Calculated properties

- MnPd14Au [P4/mmm], neutral Pd vacancy (site 2 of 5), 32-atom cell: DFT-HSE06 DOS within ~0.4 eV of EF 0.535 states/eV per atom, spin polarization around the Fermi energy -61.54 %, total spin magnetic moment of the cell 19.1 Bohr magnetons, maximum spin magnetic moment on a single atom 4.495 Bohr magnetons
- orthorhombic Nb3Ti3Ge4 [Amm2, no. 38]: DFT-HSE06 DOS within ~0.4 eV of EF 0.299 states/eV per atom
- TiCoAl2 [P4/mmm], neutral Al vacancy, 32-atom cell, from the pure elements: DFT-HSE06 (remark: doubtful: it includes the strain energy of another functional's geometry) formation energy E_f 3.48 eV
- Cu3Au-type Pt3V: DFT-PBEsol DOS within ~0.4 eV of EF 1.025 states/eV per atom, spin polarization around the Fermi energy 65.62 %, maximum spin magnetic moment on a single atom 1.390 Bohr magnetons; vs measured: Pt3V (phase not stated): ordered moment = 1 μB (for V, 1.7 K, atomically ordered)
- hexagonal InY3N2 [P63/mmc, no. 194], Bi at the Y position (3-fold site), 1 in 18: vdW-DF3-opt2 DOS within ~0.4 eV of EF 0.362 states/eV per atom
- tetragonal Al3AuNi4 [P4/mmm, no. 123], Pb at the Al position (site 1 of 3), 1 in 12: DFT (LDA) (remark: doubtful: it includes the strain energy of another functional's geometry) substitution energy E_sub 3.45 eV
- (010)-oriented monoclinic Sb2Se3 surface [P21/m, no. 11], 8.0 Å film: DFT-r2SCAN calculated min. direct gap 1.564 eV; vs measured: bulk Sb2Se3 (Pnma): smallest direct gap = 1.22 eV
- Au2Zn3Sn2 [P63/mmc], Cd substituting for Au (11-fold site), 1 in 12: DFT-PBEsol (remark: doubtful) substitution energy E_sub 1.12 eV